Computed values

r²SCAN gives an O atom (bonded to 1 In and 2 Ga; 2.22 Å from the defect) at an O vacancy holding one H (charge -1; as H on metal; the missing O was bonded to 2 In and 2 Ga; nearest metals In at 1.8 Å, Ga at 2.0 Å, In at 2.1 Å, Ga at 2.5 Å and Ga at 3.7 Å) in amorphous ternary oxide containing indium and gallium in a mole ratio of 1 to 2 (remark: not checked against measurements; a learned potential made the glass; metals trap two of the electrons, and in HSE06 such forms are almost never as stable as charge +1; without the cell's charged background, about 0.2 eV higher per unit of positive charge; with the core hole its sign may differ) an initial-state O 1s binding-energy shift (relative to its element's mean in the defect-free film) of -0.12 eV and an initial-state O 1s binding-energy shift (relative to the same atom without the defect) of -0.09 eV.

r²SCAN gives an O atom (bonded to 3 Ga; 3.09 Å from the defect) at an O vacancy (charge 0; the missing O was bonded to 3 Ga; nearest metals Ga at 1.5 Å, Ga at 1.7 Å, Ga at 1.9 Å, Ga at 3.6 Å and Ga at 3.6 Å) in amorphous ternary oxide containing indium and gallium in a mole ratio of 1 to 5 (remark: not checked against measurements; a learned potential made the glass; with the core hole its sign may differ) an initial-state O 1s binding-energy shift (relative to its element's mean in the defect-free film) of -0.04 eV and an initial-state O 1s binding-energy shift (relative to the same atom without the defect) of -0.01 eV.

r²SCAN predicts that an O atom (bonded to 1 Ga and 2 Zn; 3.34 Å from the defect) at an O vacancy (charge 0; the missing O was bonded to 1 Ga and 3 Zn; nearest metals Zn at 1.4 Å, Ga at 1.7 Å, Zn at 2.5 Å, Zn at 2.7 Å and Zn at 2.8 Å) in amorphous ternary oxide containing gallium and zinc in a mole ratio of 1 to 2 (remark: not checked against measurements; a learned potential made the glass; with the core hole its sign may differ) has an initial-state O 1s binding-energy shift (relative to its element's mean in the defect-free film) of -0.44 eV and an initial-state O 1s binding-energy shift (relative to the same atom without the defect) of -0.30 eV.

r²SCAN gives an O atom (bonded to 2 In and 2 Zn; 2.69 Å from the defect) at an O vacancy with one H 2.3 Å away (charge -1; as H on metal; the missing O was bonded to 1 In and 2 Ga; the metals nearest to the vacant site are Ga at 1.5 Å, Zn at 1.6 Å, Zn at 2.3 Å, Ga at 2.5 Å and Ga at 3.0 Å) in glassy InGaZnO4 (remark: not checked against measurements; a learned potential made the glass; metals trap two of the electrons, and in HSE06 such forms are almost never as stable as charge +1; without the cell's charged background, about 0.2 eV higher per unit of positive charge; with the core hole its sign may differ) an initial-state O 1s binding-energy shift (relative to its element's mean in the defect-free film) of 0.21 eV and an initial-state O 1s binding-energy shift (relative to the same atom without the defect) of 0.12 eV.

r²SCAN predicts that an O atom (bonded to 3 In; to 2 In and 1 Zn without the defect; 1.90 Å from the defect) at an O vacancy (charge +2; the missing O was bonded to 3 In; nearest metals In at 2.0 Å, In at 2.0 Å, In at 2.2 Å, In at 3.4 Å and In at 3.4 Å) in amorphous ternary oxide containing indium and zinc in a mole ratio of 2 to 1 (remark: not checked against measurements; a learned potential made the glass; without the cell's charged background, about 0.2 eV higher per unit of positive charge; with the core hole its sign may differ) has an initial-state O 1s binding-energy shift (relative to its element's mean in the defect-free film) of 0.06 eV and an initial-state O 1s binding-energy shift (relative to the same atom without the defect) of 0.18 eV.

r²SCAN predicts that an O atom (bonded to 2 Ga and 2 Zn; 3.37 Å from the defect) at an O vacancy (charge +2; the missing O was bonded to 2 In, 1 Ga and 1 Zn; nearest metals In at 1.9 Å, Ga at 2.0 Å, In at 2.6 Å, In at 2.9 Å and Zn at 3.2 Å) in amorphous In-Ga-Zn oxide (In:Ga:Zn = 3:1:2) (remark: not checked against measurements; a learned potential made the glass; includes a lasting rearrangement of the glass; without the cell's charged background, about 0.2 eV higher per unit of positive charge; with the core hole its sign may differ) has an initial-state O 1s binding-energy shift (relative to its element's mean in the defect-free film) of 0.39 eV and an initial-state O 1s binding-energy shift (relative to the same atom without the defect) of -0.03 eV.

r²SCAN gives an O atom (neighbours Ga at 1.86 Å (which has 4 O), Ga at 1.92 Å (5 O), Zn at 1.97 Å (5 O), Zn at 2.16 Å (3 O); 3.04 Å from the defect) at an O vacancy with one H 2.0 Å away (charge -1; as H on metal; the missing O was bonded to 2 Ga and 2 Zn; the metals nearest to the vacant site are Ga at 1.5 Å, Zn at 1.6 Å, Ga at 2.0 Å, Zn at 2.7 Å and Zn at 2.8 Å) in amorphous Ga-Zn oxide (Ga:Zn = 2:1) (remark: not checked against measurements; a learned potential made the glass; metals trap two of the electrons; without the cell's charged background, about 0.2 eV higher per unit of positive charge; with the core hole its sign may differ) an initial-state O 1s binding-energy shift (relative to its element's mean in the defect-free film) of -0.02 eV and an initial-state O 1s binding-energy shift (relative to the same atom without the defect) of 0.36 eV.

r²SCAN gives an O atom (of a hydroxyl; neighbours Ga at 1.97 Å (which has 4 O), Ga at 1.97 Å (5 O); H at 0.983 Å; 0.98 Å from the defect) at interstitial H (charge +1; as a hydroxyl; nearest metals Ga at 2.4 Å, Ga at 2.4 Å, Ga at 2.7 Å, In at 3.1 Å and Ga at 3.1 Å) in amorphous indium gallium zinc oxide with an atomic ratio of In:Ga:Zn = 1:4:1 (remark: not checked against measurements; a learned potential made the glass; without the cell's charged background, about 0.2 eV higher per unit of positive charge; with the core hole its sign may differ) an initial-state O 1s binding-energy shift (relative to its element's mean in the defect-free film) of 0.93 eV and an initial-state O 1s binding-energy shift (relative to the same atom without the defect) of 1.47 eV.

r²SCAN gives an O atom (bonded to 2 Ga and 1 Zn; 3.01 Å from the defect) at an O vacancy (charge 0; the missing O was bonded to 2 In, 1 Ga and 1 Zn; nearest metals Zn at 1.7 Å, In at 2.1 Å, In at 2.1 Å, Ga at 2.5 Å and In at 3.3 Å) in amorphous indium gallium zinc oxide with an atomic ratio of In:Ga:Zn = 1:2:1 (remark: not checked against measurements; a learned potential made the glass; with the core hole its sign may differ) an initial-state O 1s binding-energy shift (relative to its element's mean in the defect-free film) of -0.22 eV and an initial-state O 1s binding-energy shift (relative to the same atom without the defect) of -0.15 eV.

r²SCAN gives an O atom (bonded to 1 Ga and 2 Zn; to 2 Ga and 1 Zn without the defect; 3.07 Å from the defect) at an O vacancy (charge 0; the missing O was bonded to 2 Ga and 1 Zn; nearest metals Ga at 1.5 Å, Ga at 1.7 Å, Ga at 3.5 Å, Ga at 3.6 Å and Zn at 3.6 Å) in amorphous ternary oxide containing gallium and zinc in a mole ratio of 1 to 1 (remark: not checked against measurements; a learned potential made the glass; includes a lasting rearrangement of the glass; with the core hole its sign may differ) an initial-state O 1s binding-energy shift (relative to its element's mean in the defect-free film) of -0.59 eV and an initial-state O 1s binding-energy shift (relative to the same atom without the defect) of -0.27 eV.

r²SCAN gives an O atom (bonded to 1 In, 2 Ga and 1 Zn; 3.18 Å from the defect) at two interstitial H from a split H2 (charge 0; as one H on metal and a hydroxyl; the metals nearest to either H are Zn at 1.7 Å, Zn at 1.8 Å, Ga at 2.3 Å, Zn at 2.5 Å and In at 2.7 Å) in amorphous indium gallium zinc oxide with an atomic ratio of In:Ga:Zn = 1:3:6 (remark: not checked against measurements; a learned potential made the glass; with the core hole its sign may differ) an initial-state O 1s binding-energy shift (relative to its element's mean in the defect-free film) of 0.45 eV and an initial-state O 1s binding-energy shift (relative to the same atom without the defect) of 0.26 eV.

r²SCAN gives an O atom (bonded to 2 Ga and 1 Zn; 2.78 Å from the defect) at an O vacancy (charge +2; the missing O was bonded to 2 Ga and 1 Zn; nearest metals Ga at 2.1 Å, Ga at 2.5 Å, Zn at 2.6 Å, Ga at 2.9 Å and Ga at 3.3 Å) in amorphous ternary oxide containing gallium and zinc in a mole ratio of 5 to 1 (remark: not checked against measurements; a learned potential made the glass; includes a lasting rearrangement of the glass; without the cell's charged background, about 0.2 eV higher per unit of positive charge; with the core hole its sign may differ) an initial-state O 1s binding-energy shift (relative to its element's mean in the defect-free film) of -0.28 eV and an initial-state O 1s binding-energy shift (relative to the same atom without the defect) of -0.01 eV.